Calculated properties

formula  symmetry  case  method  remark  result
D023 HfAl3  -  -  PBEsol  -  density of states within about 0.4 eV of the Fermi level 0.279 states/eV per atom
Co-Ni-Fe compound CoNi2Fe3  P3m1  -  TPSS  -  density of states within about 0.4 eV of the Fermi level 0.800 states/eV per atom; spin polarisation near the Fermi level -59.96 %; largest spin moment on one atom 2.791 μB
Zr2S2SeTe  P3m1  -  PBEsol  -  density of states within about 0.4 eV of the Fermi level 0.552 states/eV per atom
Cu5AuSn2  Amm2  -  r²SCAN  -  density of states within about 0.4 eV of the Fermi level 0.256 states/eV per atom
Ca-Cd-Pb compound CaCdPb  P-62m  Sc_Ca, x_Sc = 11.1%  PBEsol  -  density of states within about 0.4 eV of the Fermi level 0.274 states/eV per atom
W3GeSi5  Cm  Ga_Si (site 1 of 5), 1/15 substitution  PBE  -  density of states within about 0.4 eV of the Fermi level 0.183 states/eV per atom
CuO  P42/mmc  under +1% of biaxial strain in the (001) plane  revPBE+D3(BJ)  -  density of states within about 0.4 eV of the Fermi level 0.574 states/eV per atom
alpha-MoB  -  (110) surface plane, d_slab = 4.4 Å  PBE  -  density of states within about 0.4 eV of the Fermi level 0.532 states/eV per atom
Ba2FeNbO6 (barium iron niobium oxide)  Amm2  -  PBE  not the ground state  density of states within about 0.4 eV of the Fermi level 0.197 states/eV per atom; spin polarisation near the Fermi level -43.08 %; largest spin moment on one atom 3.346 μB
Hf2Zr3CN4  Cm  -  LDA  -  density of states within about 0.4 eV of the Fermi level 0.298 states/eV per atom
Ti3Co20B6  Fm-3m  -  PBE  -  density of states within about 0.4 eV of the Fermi level 1.063 states/eV per atom; spin polarisation near the Fermi level -47.14 %; largest spin moment on one atom 1.177 μB
PdAs2  Pa-3  -  r²SCAN  -  density of states within about 0.4 eV of the Fermi level 0.181 states/eV per atom
TiSi (titanium silicide)  Cmmm  -  WC  -  density of states within about 0.4 eV of the Fermi level 0.585 states/eV per atom
TaSi3C2Ge2  Pm  Cu_i⁰, simulation box of 32 atoms  PBE  -  density of states within about 0.4 eV of the Fermi level 0.236 states/eV per atom
WMo2ReSe8  Pmm2  neutral Re-on-Mo antisite (site 1 of 2), 24-atom cell  rev-vdW-DF2  -  density of states within about 0.4 eV of the Fermi level 0.343 states/eV per atom
CdSn3O4 (cadmium tin oxide)  -  Al_Sn (site 1 of 2) in a sheet, x_Al = 8.33%  r²SCAN  doubtful: the average over energy may be far from the value at the Fermi level itself, and can even change the other way  density of states within about 0.4 eV of the Fermi level 0.120 states/eV per atom
HfNb5N6  P-6m2  O substituting for N (site 3 of 3), 16.7% O  TPSS  -  density of states within about 0.4 eV of the Fermi level 0.266 states/eV per atom
Pd2Si (palladium silicide)  P31m  Ag_Pd (4-fold site), 1/18 substitution  PBEsol  -  density of states within about 0.4 eV of the Fermi level 0.165 states/eV per atom
BiSe  Fm-3m  -  PBEsol  -  density of states within about 0.4 eV of the Fermi level 0.677 states/eV per atom
D023 ZrAl3  I4/mmm  -  r²SCAN  -  density of states within about 0.4 eV of the Fermi level 0.251 states/eV per atom
312 MAX phase Ti3C2Ge  -  -  PBEsol  -  density of states within about 0.4 eV of the Fermi level 0.299 states/eV per atom
ordered Ta0.2Nb0.8N  Amm2  C_N (site 3 of 5), x_C = 20%  LDA  -  density of states within about 0.4 eV of the Fermi level 0.328 states/eV per atom
YCl  -  S substituting for Cl in a sheet, 25% S  rSCAN  -  density of states within about 0.4 eV of the Fermi level 0.818 states/eV per atom
Ti2ZrVGe2Si6  C222  -  PBE  -  density of states within about 0.4 eV of the Fermi level 0.347 states/eV per atom